Computed values

| Compound | System | Method | Remark | Result |
|---|---|---|---|---|
| clean W(110) surface | reaction Mo(CO)6 → Mo(CO)5* + CO* at a full inhibitor layer of butylamine (bound by BuNH2 → C4H10N* + ½ H2; 6.1 per nm²), less one molecule per cell,, cell footprint 1.48 nm² | r2SCAN+rVV10 | the inhibitors move aside, over an unknown barrier | dTS(Mo–C), reacting atoms 3.32 angstrom; dTS(Mo–W), reacting atoms 3.11 angstrom; dTS(C–W), reacting atoms 2.01 angstrom |
| bare Mo(110) | reaction Mo(CO)6 → Mo(CO)5* + CO* at a full inhibitor layer of methanesulfonic acid (bound by MeSO3H → CH3SO3* + ½ H2; 5.9 per nm²), less one molecule per cell,, 1.54 nm² cell | r2SCAN+rVV10 | an unconfirmed saddle; the reference layer relaxed to a lower form | transition-state Mo-C distance of the reacting pairs, shorter of the two 3.14 angstrom; longer of the two Mo-C distances involved in the reaction at the transition state 5.13 angstrom |